formula & space group & system & functional & remark & surface energy σ [J m⁻²] \\
\hline
Ge3 Hf2 Sc2 Zr1 & Cmcm & (001) facet & r²SCAN & - & 1.60 \\
Ge1 In18 S35 Sb6 & Pm & (101) facet & r²SCAN & - & 0.15 \\
Ca1 Li8 & I4/mmm & (110) facet & r²SCAN & - & 0.44 \\
As2 Ge1 O5 & P2_1 & (001) facet & r²SCAN & - & 0.04 \\
BiSb3Te6 & R3m & (0001) surface & r²SCAN+rVV10 & - & 0.16 \\
Hf2 Re6 Y1 & P6_3/mmc & (0001) facet & r²SCAN & - & 2.22 \\
La1 Pd2 Sn1 & Pmma & (001) facet & r²SCAN & - & 0.61 \\
L12 Ni3Pt & Pm-3m & (221) surface & r²SCAN & - & 2.12 \\
Al1 In1 S3 & P6_1 & (11-20) facet & r²SCAN & - & 0.50 \\
Ge1 S2 & I2_12_12_1 & (112) facet & r²SCAN+rVV10 & - & 0.54 \\
SrLa7Al8O24 & Pm-3m & (21-31) surface & r²SCAN & - & 1.65 \\
Co1 Fe2 P3 Re2 W1 & Pnma & (100) facet & r²SCAN & - & 2.40 \\
Cd23 Pt1 Se24 & Cm & (010) facet & r²SCAN & perhaps lowered by a distortion & 0.39 \\
Co1 Ga5 Tm1 & P4/mmm & (102) facet, no spin & r²SCAN & - & 1.29 \\
Al5 C20 N4 P1 Si18 & Pm & (110) facet & r²SCAN & may be polar & 3.06 \\
beta-WB & Cmcm & (130) facet & GGA-PBEsol & - & 2.82 \\
Ba1 Hf6 N9 & R-3 & (0001) facet & r²SCAN & - & 0.66 \\
N3 O2 P2 Sc1 & P2_1/c & (111) facet & r²SCAN & - & 1.54 \\
Cs3 F5 Zn1 & I4/mcm & (100) facet & r²SCAN & - & 0.26 \\
Ac3 Be1 N3 & P4/mmm & (101) facet & r²SCAN & - & 0.84 \\
Ge1 Pb1 S4 & P2_1/c & (010) facet & r²SCAN & - & 0.04 \\
Ce1 O4 Th1 & P4/mmm & (100) facet & GGA-PBEsol & - & 1.10 \\
As2 Ba4 Te1 & I-42d & (211) facet & r²SCAN+rVV10 & perhaps lowered by a distortion & 0.65 \\
alpha-Na2S2 & - & (11-21) facet & r²SCAN+rVV10 & may be polar & 0.53 \\
La1 Pb1 S1 & Pmmn & (110) facet & r²SCAN+rVV10 & - & 0.74 \\
Al2 As4 Ge1 Zn1 & P-42m & (110) facet & r²SCAN & - & 0.77 \\
Ac1 Ba1 N1 O3 Si1 & Pnma & (101) facet & r²SCAN & - & 0.99 \\
Ir8 Na1 O48 Sr15 Ta8 & R3 & (0001) facet & r²SCAN & - & 1.58 \\
Au1 Pb4 Pt3 & P-3m1 & (11-20) facet & r²SCAN & - & 0.69 \\
Au2 Ca5 Pb4 & Pbam & (110) facet & r²SCAN & - & 0.70 \\
Ba2 Ge1 O6 Ti1 & Pm-3m & (211) facet & r²SCAN+rVV10 & - & 1.45 \\
Cu4 V1 Zr1 & F-43m & (211) facet & r²SCAN & - & 1.95 \\